First-principles data

Q: What does r2SCAN meta-GGA give for Ru<sub>In</sub> in 2H-InAs (with 12.5% ruthenium)?
A: The a-axis lattice constant is 4.270 Å, the cell length c is 6.978 Å, the mean dopant–neighbour distance over the 4 closest atoms is 2.390 Å and the ΔV<sub>atom</sub>/V<sub>atom</sub> is -3.345 %.

Task: estimate the r2SCAN+rVV10 result for TiSnPt<sub>2</sub>Se<sub>8</sub> (#12).
Answer: a-axis lattice constant 23.30 Å, unit-cell edge length b 3.711 Å and cell length c 6.524 Å

Q: What does r2SCAN meta-GGA give for Zn<sub>Ga</sub> (site 3 of 4) in Ga<sub>2</sub>AsSb (#31) (1-in-16 replacement)?
A: The a-axis lattice constant is 4.133 Å, the unit-cell edge length b is 16.72 Å, the cell length c is 5.922 Å, the mean dopant–neighbour distance over the 4 closest atoms is 2.531 Å and the ΔV<sub>atom</sub>/V<sub>atom</sub> is -0.331 %.

Q: What does r2SCAN meta-GGA give for C substituting for P (5-fold site) in WP2 (Cmc21) (4.17% C)?
A: The a-axis lattice constant is 3.174 Å, the unit-cell edge length b is 11.11 Å, the cell length c is 4.956 Å, the mean dopant–nearest-neighbour distance is 1.879 Å and the ΔV<sub>atom</sub>/V<sub>atom</sub> is -1.569 %.

Q: What does r2SCAN meta-GGA give for MgLa<sub>2</sub>Al (#123)?
A: The a-axis lattice constant is 3.838 Å and the cell length c is 8.051 Å.

Task: estimate the r2SCAN meta-GGA result for Ir<sub>5</sub>In<sub>3</sub> (#65).
Answer: a-axis lattice constant 7.444 Å, unit-cell edge length b 8.367 Å and cell length c 4.143 Å

Task: estimate the GGA-PBEsol result for Ti<sub>3</sub>Al<sub>2</sub> (#12).
Answer: a-axis lattice constant 7.721 Å, unit-cell edge length b 4.461 Å, cell length c 5.324 Å, volumetric mass density 4.085 g/cm³, ⟨d<sub>NN</sub>⟩ 2.688 Å and mean Al–neighbor distance (14 nearest neighbors) 2.941 Å

Q: What does r2SCAN meta-GGA give for Co<sub>3</sub>Pt<sub>2</sub>Ni<sub>3</sub> (#115)?
A: The a-axis lattice constant is 3.685 Å and the cell length c is 7.095 Å.

Task: estimate the r2SCAN+D3(BJ) result for Br<sub>Cl</sub> (site 1 of 2) in Bi<sub>2</sub>STeCl<sub>2</sub> (#156) (1-in-8 replacement).
Answer: a-axis lattice constant 4.149 Å, cell length c 12.41 Å, mean dopant–neighbour distance over the 3 closest atoms 3.065 Å and ΔV<sub>atom</sub>/V<sub>atom</sub> 0.944 %

Task: estimate the r2SCAN meta-GGA result for W<sub>Pd</sub> in δ-Pd<sub>2</sub>Al<sub>3</sub> (1-in-18 replacement).
Answer: a-axis lattice constant 4.224 Å, cell length c 5.189 Å, mean dopant–neighbour distance over the 11 closest atoms 2.692 Å and ΔV<sub>atom</sub>/V<sub>atom</sub> 0.783 %

Q: What does GGA-PBEsol give for K<sub>4</sub>CdCl<sub>6</sub> (#167)?
A: The a-axis lattice constant is 11.98 Å and the cell length c is 14.79 Å.
In experiments on it, a = 12.105, c = 14.909 Å (K4CdCl6 type).

Task: estimate the r2SCAN meta-GGA result for AuAg (P-3m1).
Answer: a-axis lattice constant 2.880 Å, cell length c 9.687 Å, volumetric mass density 14.55 g/cm³, ⟨d<sub>NN</sub>⟩ 2.880 Å and shortest interatomic distance 2.880 Å

Task: estimate the r2SCAN meta-GGA result for LaLuSc<sub>2</sub>O<sub>6</sub> (#44).
Answer: a-axis lattice constant 5.679 Å, unit-cell edge length b 8.062 Å and cell length c 5.582 Å

Q: What does r2SCAN meta-GGA give for Nb substituting for Ti in Ti3Ir2In3 (P-62m) (1 in 9)?
A: The a-axis lattice constant is 7.362 Å, the cell length c is 3.020 Å, the mean dopant–neighbour distance over the 12 closest atoms is 2.924 Å and the ΔV<sub>atom</sub>/V<sub>atom</sub> is 0.438 %.

Q: What does r2SCAN meta-GGA give for Cd substituting for Pd (site 1 of 3) in Mg2Pd8Zn (P4/mmm) (1 in 32)?
A: The a-axis lattice constant is 3.966 Å, the cell length c is 10.93 Å, the mean dopant–neighbour distance over the 12 closest atoms is 2.817 Å and the ΔV<sub>atom</sub>/V<sub>atom</sub> is 0.691 %.

Q: What does r2SCAN meta-GGA give for Zn<sub>Cu</sub> (next to 4 Al and 10 Cu) in Ru<sub>2</sub>Cu<sub>7</sub>Al<sub>3</sub> (#156) (with 14.3% zinc)?
A: The a-axis lattice constant is 4.116 Å, the cell length c is 10.36 Å, the mean dopant–neighbour distance over the 14 closest atoms is 2.734 Å and the ΔV<sub>atom</sub>/V<sub>atom</sub> is 1.596 %.